DFT results

With r²SCAN, we obtain for tungsten diffusion by exchange with a vacancy in tantalum(IV) carbide (space group Fm-3m) (occupying the Ta lattice site, associated with a missing Ta atom) (remark: not checked against measurements) a solute-vacancy binding energy (positive if they attract) of 0.16 eV.